First-principles data

Compound  Symmetry  System  Theory  Remark  Result
CoNiW2P4  P-3m1  at 1.5 GPa  DFT (r2SCAN)  -  change in volume -0.678 %
Ca$_{3}$STe$_{2}$  P$\bar{3}$m1, #164  -  MVS  -  hole mass (harmonic mean over directions) 0.421 m_e
TaNb$_{2}$VO$_{10}$  Cm, #8  under 8 GPa pressure  DFT (PBEsol)  -  lattice constant a 7.400 Å; lattice constant b 7.222 Å; lattice constant c 7.083 Å; density 5.848 g/cm³; mean distance to the nearest neighbour 1.848 Å
Ca$_{2}$SnPbAsP  P4mm, #99  +1% biaxial strain parallel to (001)  HISS  -  theoretical band gap 0.00 eV
Ba$_{2}$SO  C2/m, #12  P2/m chemical order, 25% hetero-pairs  SevenNet-l3i5 (machine-learned potential)  doubtful: a label or description may not fit the structure that was computed  energy relative to the Pnnm order -21.18 meV/atom
MgZrS$_{2}$  P6$_{3}$/mmc, #194  -  DFT (r2SCAN)  -  bulk modulus 109 GPa
CsY$_{2}$TlTe$_{4}$  P$\bar{6}$m2, #187  -  DFT-LDA  doubtful: it includes the strain energy of another functional's geometry  energy of formation -1.20 eV/atom
CmPt2  Fd-3m  at 6 GPa  DFT (PBEsol)  doubtful  spin polarisation near the Fermi level -9.26 %